Compound; Symmetry; Case; Functional; Remark; Result
monoclinic Pt4GeSi3; Pm; Si-site Zn (ZnSi) (site 1 of 3), 16.7% Zn doping; PBE; -; density of states within about 0.4 eV of the Fermi level 0.243 states/eV per atom
cubic Pb2K; Fd-3m; -; r2SCAN+rVV10; doubtful; density of states within about 0.4 eV of the Fermi level 0.654 states/eV per atom
trigonal B5AlSb6; P3m1; B-site Sn (SnB) (site 3 of 5), site fraction 1/20; revPBE+D3(BJ); doubtful; density of states within about 0.4 eV of the Fermi level 0.134 states/eV per atom
Au3Zn; Cmce; -; PBE; -; density of states within about 0.4 eV of the Fermi level 0.229 states/eV per atom
ZrN; P63/mmc; neutral N vacancy, 36-atom cell; PBE; -; density of states within about 0.4 eV of the Fermi level 0.295 states/eV per atom
trigonal Sn2ZnNi; P-3m1; Zn-site Ag (AgZn), 11.1% Ag doping, -2% biaxial strain in the (0001) plane; r2SCAN; -; density of states within about 0.4 eV of the Fermi level 0.344 states/eV per atom
β-V2N; P-31m; neutral vacant N site (Va_N) (site 2 of 2), 27-atom simulation cell; PBEsol; -; density of states within about 0.4 eV of the Fermi level 0.697 states/eV per atom
MnTiP2; P-3m1; -; revTPSS; -; "density of states within about 0.4 eV of the Fermi level 0.662 states/eV per atom; spin polarisation near the Fermi level -14.87 %; largest spin moment on one atom 2.542 μB"
tetragonal Al10RuTi5; P4mm; Ti-site Hf (HfTi) (site 3 of 5), 20% Hf doping; r2SCAN; -; density of states within about 0.4 eV of the Fermi level 0.469 states/eV per atom
body-centered cubic Au; -; -; PBEsol; -; "density of states within about 0.4 eV of the Fermi level 0.277 states/eV per atom; elastic constant C11 162.7 GPa; elastic constant C12 173.2 GPa; elastic constant C44 71.85 GPa"
RuO2; P42/mnm; As substituting for O, 1 in 16; r2SCAN; -; density of states within about 0.4 eV of the Fermi level 0.610 states/eV per atom
orthorhombic MoW2NbSi8; Cmmm; Si-site Ga (GaSi) (next to 3 Nb, 5 Si and 2 W), 12.5% Ga doping; r2SCAN+rVV10; -; density of states within about 0.4 eV of the Fermi level 0.288 states/eV per atom
trigonal MoTaS2Se2; P3m1; S-site As (AsS) (next to 3 Ta), site fraction 1/8; PBE+D3(BJ); -; density of states within about 0.4 eV of the Fermi level 0.379 states/eV per atom
NbW2S3Se3; -; neutral Se vacancy (next to 3 W) in a sheet, 27-atom cell; PBEsol; -; density of states within about 0.4 eV of the Fermi level 0.361 states/eV per atom
orthorhombic NiSi; Pmmn; -; PBE; -; density of states within about 0.4 eV of the Fermi level 0.276 states/eV per atom
trigonal MoWCr2N4; P3m1; Mo-site Ti (TiMo), site fraction 1/4; PBE; -; density of states within about 0.4 eV of the Fermi level 0.579 states/eV per atom
orthorhombic Mo2WTa3; Amm2; -; PBEsol; -; density of states within about 0.4 eV of the Fermi level 0.694 states/eV per atom
cubic ReBaO3; Pm-3m; -; PBEsol; doubtful; density of states within about 0.4 eV of the Fermi level 0.556 states/eV per atom
trigonal WTaTiN3; P3m1; neutral vacant N site (VN) (next to 3 Ti and 3 W), 24-atom simulation cell; PBEsol; -; density of states within about 0.4 eV of the Fermi level 0.430 states/eV per atom
Rh; Fm-3m; -; AM05; -; density of states within about 0.4 eV of the Fermi level 1.345 states/eV per atom
hexagonal ZrHfN2; P-6m2; -; r2SCAN; -; density of states within about 0.4 eV of the Fermi level 0.249 states/eV per atom
Hf3O8; Cmmm; -; PBE; doubtful; density of states within about 0.4 eV of the Fermi level 1.138 states/eV per atom
monoclinic PtZr3S4Te4; Pm; neutral vacant Zr site (VZr) (site 2 of 3), 24-atom simulation cell; rev-vdW-DF2; -; density of states within about 0.4 eV of the Fermi level 0.304 states/eV per atom
cubic Ir3Mo; Pm-3m; -; PBEsol; -; density of states within about 0.4 eV of the Fermi level 0.769 states/eV per atom